DFT results

* Si$_6$C$_5$Ge (space group P$\bar{4}$m2), neutral Si-site vacancy (V$_\text{Si}$) (site 1 of 3), supercell size: 48 atoms, reference: pure elements: PET-OMat-S (machine-learned potential) (remark: doubtful: a label or description may not fit the structure that was computed) formation enthalpy -2.14 eV
* Y$_8$GeSe$_3$S$_3$ (space group R$\bar{3}$m), neutral interstitial C atom (C$_\text{i}$), 30-atom supercell: DFT (PBEsol) near-Fermi-level density of states (DOS, window half-width ≈ 0.4 eV) 0.376 states/eV per atom
* YbPt3 (space group Pm-3m): r2SCAN meta-GGA elastic constant C$_{11}$ 251.9 GPa, elastic constant C$_{12}$ 147.7 GPa, elastic constant C$_{44}$ 82.58 GPa
* CrCo5 (space group Cm), (010) surface, 6.2 Å film: DFT (PBEsol) (remark: doubtful) mean nearest-neighbour (NN) spacing 2.364 Å, vertical distance between the film's topmost and bottommost nuclei 4.828 Å, minimum interatomic distance 2.293 Å
* Au2GaTe3 (space group Cc), (010) surface, 19.7 Å film: HSE06 hybrid DFT near-Fermi-level density of states (DOS, window half-width ≈ 0.2 eV) 0.383 states/eV per atom
* intermetallic Ti$_2$VSn (space group P4/mmm), (110)-oriented surface, slab thickness = 4.7 Å: HSE03 net magnetic moment μ 0.82 μ_B/atom
* FePd2Cu, (100) film, about 8 Å thick ({110} on the underlying tetragonal axes), with Ag for the outermost Cu: DFT-LDA near-Fermi-level density of states (DOS, window half-width ≈ 0.2 eV) 0.832 states/eV per atom, spin polarization P close to the Fermi level -63.55 %, largest single-site spin moment (m$_{max}$) 3.184 μ_B
* vanadium titanium oxide (V$_2$Ti$_2$O$_7$) (space group P$\bar{1}$), (010)-oriented surface, slab thickness = 15.0 Å: HSE06 hybrid DFT net magnetic moment μ 0.36 μ_B/atom
* anti-Ruddlesden-Popper Sr4Sb2O (space group I4/mmm): r2SCAN meta-GGA cell length a 4.988 Å, c-axis lattice parameter 17.32 Å, crystallographic density D$_x$ 4.701 g/cm³, mean nearest-neighbour (NN) spacing 2.861 Å, Sb–neighbour distance averaged over the 9 closest atoms 3.493 Å
* B2 ScIr (space group Pm-3m), neutral Ir vacancy, 32-atom cell: DFT (PBEsol) (remark: doubtful: the moment doesn't fit the electron count, so bands are partly filled on this k-mesh) net spin magnetisation per cell 0.865 μ_B, largest single-site spin moment (m$_{max}$) 0.030 μ_B
* intermetallic Ir$_4$Rh (space group R$\bar{3}$m), neutral Rh on the Ir site (Rh$_\text{Ir}$) (next to 9 Ir and 3 Rh), 35-atom supercell, Rh-rich conditions: DFT (PBEsol) formation enthalpy -0.06 eV
* lanthanum lead selenide (La$_5$Pb$_3$Se) (space group P6$_3$/mcm), neutral Se on the Pb site (Se$_\text{Pb}$), supercell size: 36 atoms, reference: pure elements: DFT (PBEsol) formation enthalpy -1.64 eV
* La4SnAsS2 (space group P2/m), neutral H interstitial, 32-atom cell: vdW-DF3-opt1 near-Fermi-level density of states (DOS, window half-width ≈ 0.4 eV) 0.336 states/eV per atom
* Y$_4$Sb$_3$S (space group Cmmm), neutral Y interstitial (Y$_\text{i}$), supercell size: 32 atoms, reference: pure elements: DFT (PBEsol) formation enthalpy 3.03 eV
* intermetallic VCo$_8$ (space group I4/mmm): MACE-MPA-0 (machine-learned potential) formation energy from the elements -0.02 eV/atom
* SrCuO2 (space group Cmcm), Ag substituting for Sr, 1 in 8: r²SCAN+D3(BJ)-ATM energy of substitution 5.83 eV
* strontium calcium sulfide (SrCa$_4$S$_5$) (space group C2/m), (110)-oriented surface, slab thickness = 11.4 Å: WC ionization energy 4.15 eV
* K2MnGeF6 (space group R-3), Ag substituting for Ge, 1 in 4: CAM-B3LYP (remark: doubtful: the run may have ended in a false, metastable or unconverged electronic or spin state) computed maximum gap around the Fermi energy 4.935 eV
* In$_3$Al$_2$AsSb$_4$ (space group I$\bar{4}$m2): DFT (PBEsol) cell volume per atom 30.9 Å³ per atom
* gurimite (Ba$_3$V$_2$O$_8$), Te substitutional on vanadium (Te$_\text{V}$), 25% Te doping: r2SCAN meta-GGA (remark: doubtful) net spin magnetisation per cell 0.200 μ_B, largest single-site spin moment (m$_{max}$) 0.054 μ_B
* zirconium niobium molybdenum nitride (ZrNb$_2$MoN$_4$) (space group P3m1), (11$\bar{2}$0)-oriented surface, slab thickness = 6.0 Å: DFT (PBEsol) near-Fermi-level density of states (DOS, window half-width ≈ 0.2 eV) 0.605 states/eV per atom
* scandium ruthenium cobalt carbide (ScRuCo$_2$C) (space group P4/mmm): OFR2 net magnetic moment μ 0.20 μ_B/atom
* Cu$_2$STe (space group I$\bar{4}$2d), (110)-oriented surface, slab thickness = 7.7 Å: r²SCAN+D4 (remark: doubtful: it includes the strain energy of another functional's geometry) surface energy σ 0.58 J/m²
* Co3Ag2Cu3 (space group Cm), neutral Co vacancy (next to 5 Ag, 2 Co and 5 Cu), 24-atom cell: r2SCAN meta-GGA average nearest-neighbor outward relaxation at the defect site -0.014 Å, displacement d$_{max}$ of the most displaced host atom 0.182 Å
* sodium mercury fluoride (Na$_2$HgF$_4$) (space group C2/m), (001)-oriented surface, slab thickness = 15.3 Å: DFT (PBEsol) surface energy σ 0.24 J/m²
* tantalum niobium molybdenum phosphide (TaNbMoP$_3$) (space group Cm), neutral Mo on the Ta site (Mo$_\text{Ta}$), 36-atom supercell: OFR2 near-Fermi-level density of states (DOS, window half-width ≈ 0.4 eV) 0.416 states/eV per atom
* intermetallic BaTiBi$_3$ (space group P6$_3$/mmc), (10$\bar{1}$0)-oriented surface, slab thickness = 13.0 Å: r2SCAN meta-GGA near-Fermi-level density of states (DOS, window half-width ≈ 0.2 eV) 0.565 states/eV per atom
* molybdenum tungsten telluride (MoW$_3$Te$_8$) (space group Imm2): r2SCAN meta-GGA (remark: doubtful: it includes the strain energy of another functional's geometry) formation energy from the elements -0.14 eV/atom
* Pd (space group R$\bar{3}$m), (0001)-oriented surface, slab thickness = 4.5 Å: HSEsol (remark: doubtful: it includes the strain energy of another functional's geometry) surface energy σ 1.48 J/m²; vs lab value: Pd (fcc, Fm-3m): mean surface energy 2.1 J/m²
* intermetallic Ag$_3$Cu (space group P4/nmm): DFT (PBEsol) near-Fermi-level density of states (DOS, window half-width ≈ 0.2 eV) 0.287 states/eV per atom
* intermetallic La$_3$Cu$_2$Zn$_7$ (space group C2/m), (100)-oriented surface, slab thickness = 8.8 Å: HSE06 hybrid DFT (remark: doubtful: it includes the strain energy of another functional's geometry) surface energy σ 0.92 J/m²
* intermetallic Nb$_2$Cu (space group I4/mcm), (101)-oriented surface, slab thickness = 7.6 Å: r2SCAN meta-GGA near-Fermi-level density of states (DOS, window half-width ≈ 0.2 eV) 1.198 states/eV per atom